1. Ca-Pd compound Ca<sub>9</sub>Pd (P6<sub>3</sub>/mcm, #193): r²SCAN shear modulus 9 GPa, Young's modulus 23 GPa
2. scandium silicide (Sc<sub>5</sub>Si<sub>9</sub>) (Amm2, #38): PBEsol bulk modulus 103 GPa